Simulation summary

| formula | system | functional | remark | log₁₀ of the equilibrium fractional surface coverage of the undissociated molecule at 250 °C, reactions excluded |
|---|---|---|---|---|
| amorphous SiO<sub>2</sub> with 4.1 OH/nm² | tetrakis(dimethylamido)hafnium adsorbed on a full inhibitor layer of HCOOH (bound by HCOOH + OH* → CHO2* + H2O; 4.1 per nm²), less one molecule per cell,, 10 Pa gas pressure, 1.45 nm² cell | transition-state theory on r²SCAN+rVV10 | not checked against measurements; one patch of a glass that a learned potential made; the slab has a lower form; with estimated vibrations | -8.6 |